DFT results

HSE06 predicts that Zr9VO20 (space group P1) has an ion-clamped dielectric constant of 4.66, a refr. index of 2.16, an optical anisotropy Δn of 0.132, a below-gap reflectance of 0.135 and an electronic dipole polarizability of 45.7 Å³ per formula unit. r2SCAN gives the Zr 3d core level of Zr9Se2 (space group I41/amd) (reference: zirconium, in space group 194) a Fermi-level-referenced binding energy (BE) of 178.70 eV, a core-level ΔEb of -0.10 eV, a core-level shift in the initial-state approximation of -0.08 eV and a final-state part of the XPS binding energy shift of -0.01 eV. r2SCAN gives AcTiAsO₂ (space group No. 63) (T = 300 K) (remark: metallic, and in good metals electrons carry most of the heat; the lattice part leaves out scattering by electrons, so may be too high) a lattice thermal conductivity (kL) of 3.7 W/m·K, a lattice thermal conductivity κl in the absence of isotopic disorder of 3.7 W/m·K, a lattice thermal conductivity including grain-boundary scattering (100 nm grains) of 2.7 W/m·K, a lattice component of thermal diffusivity of 1.8 mm²/s, a volumetric specific heat at constant volume of 2.13 MJ/(m³ K) and an anharmonic phonon line width in % of frequency (heat-capacity-weighted average) of 2.9. r2SCAN gives Zr₂InN MAX phase (T = 300 K) a median heat-carrier speed in the most thermally conductive direction of 1.7 km s⁻¹ and a κ-weighted median phonon lifetime for transport along the most conductive direction of 11 ps. r2SCAN predicts that YNi₂Cu₃ (space group No. 191) has a resistivity at 300 K with current parallel to a of 10 μΩ-cm and a resistivity ρc at T = 300 K of 8.6 μΩ-cm. r2SCAN+rVV10 predicts that SrGaAlTe₄ (space group No. 125) has a calculated energy gap of 1.19 eV. r2SCAN gives Ba₂CuO₃ (space group No. 71) a phonon contribution to the Helmholtz free energy (T = 50 K) of 42 meV/atom, a phonon contribution to the Helmholtz free energy (T = 100 K) of 39 meV/atom, a phonon contribution to the Helmholtz free energy (T = 200 K) of 24 meV/atom, a phonon contribution to the Helmholtz free energy (T = 298 K) of -1 meV/atom, a phonon contribution to the Helmholtz free energy (T = 600 K) of -118 meV/atom and a phonon contribution to the Helmholtz free energy (T = 1000 K) of -332 meV/atom. r2SCAN and HSE06 gives GdBiO₃ (space group No. 8) an elastic stiffness constant C46 of 0.9 GPa. r2SCAN gives SrNiSn3 (space group I4mm) a high-energy cut-off of the phonon spectrum of 28 meV. r2SCAN+rVV10 and r2SCAN gives InOCl (space group No. 59) a frequency of the most intense IR-active phonon of 488 cm-1, a band strength A of the most intense IR absorption of 506 km/mol, an infrared intensity sum of 1201 km/mol and a wavenumber of the highest-lying longitudinal polar phonon of 610 cm-1. r2SCAN predicts that SrPd(SeO3)2 (space group C2/c) (remark: without LO-TO splitting) has a maximum zone-center phonon frequency (no LO-TO splitting) of 860 cm-1. HSE06 gives the In 3d5/2 core level of InGa3Sb4 (space group P-43m) a binding energy relative to the valence band maximum of 441.50 eV. r2SCAN+U predicts that Y₂FeRuO₇ (space group No. 74) has an average on-site force constant of Y of 190 N/m, an average on-site force constant of Fe of 219 N/m, an average on-site force constant of Ru of 519 N/m and an average on-site force constant of O of 196 N/m. r2SCAN predicts that NaMg₄(AsO₄)₃ (space group No. 122) has an elastic stiffness constant C11 of 222 GPa, an elastic stiffness constant C12 of 85.4 GPa, an elastic stiffness constant C13 of 85.0 GPa, an elastic stiffness constant C33 of 158 GPa, an elastic stiffness constant C44 of 73.7 GPa and an elastic stiffness constant C66 of 69.9 GPa. HSE06 gives Cd₃ZnS₄ (space group No. 215) an ion-clamped dielectric constant of 5.17, a refr. index of 2.27, an optical anisotropy Δn of 0.000, a below-gap reflectance of 0.151 and an electronic dipole polarizability of 26.4 Å³ per formula unit. r2SCAN+U gives LaVO₃ (space group No. 74) (remark: has imaginary modes) a softest phonon mode frequency (negative if unstable) of -421 cm-1 and an ω_max of 693 cm-1.